{"formula": "trigonal Cs3RbAg2F9", "sg": "P-3m1, no. 164", "xc": "r2SCAN", "conduction-band effective mass [mₑ]": 6.90}
{"formula": "monoclinic Cs3Y2ScSe6", "sg": "C2/m, no. 12", "xc": "r²SCAN+rVV10", "conduction-band effective mass [mₑ]": 0.53}
{"formula": "monoclinic CuSc2(P2O7)2", "sg": "P2_1/c, no. 14", "xc": "r2SCAN", "conduction-band effective mass [mₑ]": 27.00}
{"formula": "monoclinic C4H8N2O3", "sg": "P2_1, no. 4", "xc": "r²SCAN+rVV10", "conduction-band effective mass [mₑ]": 3.10}
{"formula": "monoclinic Na3Y2ScS6", "sg": "C2/m, no. 12", "xc": "r2SCAN", "conduction-band effective mass [mₑ]": 0.68}
{"formula": "monoclinic Tl3PrY2Se6", "sg": "C2/m, no. 12", "xc": "r²SCAN+rVV10", "conduction-band effective mass [mₑ]": 0.80}
{"formula": "tetragonal LiCd2GaSe4", "sg": "I-4, no. 82", "xc": "r²SCAN+rVV10", "conduction-band effective mass [mₑ]": 0.17}
{"formula": "monoclinic Ba2B6O9(OH)4", "sg": "P2_1, no. 4", "xc": "r2SCAN", "conduction-band effective mass [mₑ]": 0.62}
{"formula": "rhombohedral CaLaNS", "sg": "R3m, no. 160", "xc": "r2SCAN", "conduction-band effective mass [mₑ]": 0.64}
{"formula": "triclinic Na3LiTeO5", "sg": "P-1, no. 2", "xc": "r2SCAN", "conduction-band effective mass [mₑ]": 0.50}
{"formula": "RbTlSe5", "sg": "Cm", "xc": "r²SCAN+rVV10", "conduction-band effective mass [mₑ]": 0.35}
{"formula": "tetragonal K2CaSnSe4", "sg": "I-42m, no. 121", "xc": "r²SCAN+rVV10", "conduction-band effective mass [mₑ]": 0.41}
{"formula": "monoclinic ordered BBr0.5Cl2.5", "sg": "Pm, no. 6", "xc": "r²SCAN+rVV10", "conduction-band effective mass [mₑ]": 2.60}
{"formula": "tohdite (Al5O7(OH))", "xc": "r2SCAN", "conduction-band effective mass [mₑ]": 0.41}
{"formula": "SrLaNiTaO6", "sg": "Cm", "xc": "r²SCAN+U", "conduction-band effective mass [mₑ]": 3.30}
{"formula": "monoclinic MgGa2Br4", "sg": "C2/m, no. 12", "xc": "r²SCAN+rVV10", "conduction-band effective mass [mₑ]": 1.00}
{"formula": "triclinic CaV4O4(PO4)4", "sg": "P-1, no. 2", "xc": "r²SCAN+U", "conduction-band effective mass [mₑ]": 3.30}
{"formula": "monoclinic SrYGaS4", "sg": "P2_1/m, no. 11", "xc": "r2SCAN", "conduction-band effective mass [mₑ]": 0.57}
{"formula": "Ti2TaO6", "sg": "C2/m", "xc": "r²SCAN+U", "conduction-band effective mass [mₑ]": 1.40}
{"formula": "monoclinic LuAg(SO4)2", "sg": "P2_1/m, no. 11", "xc": "r2SCAN", "conduction-band effective mass [mₑ]": 0.65}
{"formula": "cubic Fr2CaSnCl6", "sg": "Fm-3m, no. 225", "xc": "r²SCAN+rVV10", "conduction-band effective mass [mₑ]": 0.75}
{"formula": "monoclinic KNdSiS4", "sg": "P2_1, no. 4", "xc": "r²SCAN+rVV10", "conduction-band effective mass [mₑ]": 1.30}
{"formula": "monoclinic C10H22Br2N2", "sg": "C2/c, no. 15", "xc": "r²SCAN+rVV10", "conduction-band effective mass [mₑ]": 1.50}
{"formula": "rhombohedral LiIn2PuBr6", "sg": "R-3, no. 148", "xc": "r²SCAN+rVV10", "conduction-band effective mass [mₑ]": 18.00}